First-principles data

Crystal	Symmetry	Functional	ΔH_mix relative to GaAl3N3As (Pm) and GaAl3N3P (Pm) [meV atom⁻¹]
Al6 As1 Ga2 N6 P1	Cm, monoclinic	PBEsol	2.505